Crystal; Functional; Remark; Reaction enthalpy at 298 K [kJ/mol]
the gas-phase reaction SiCl3OC(CH3)(CHC(CH3)(O)) → SiCl3OC(CH3)(CHCO) + CH3; rev-vdW-DF2//PBE0-D3(BJ); not checked against measurements; 367.2
gas-phase reaction Nb(NMe2)5 + HF → NbF(NMe2)4 + HNMe2; CCSD(T)//PBE0-D3(BJ); not checked against measurements; -96.7